Simulation summary

GaN (wurtzite), Sc content 33.3% of all cation sites, adjacent basal planes filled in turn by Sc, stress-free, Ga32Sc16N48 cell, uniform polarization reversal through the layered hexagonal structure
functional: PBEsol
half the switched polarization along c: 120.5 μC/cm²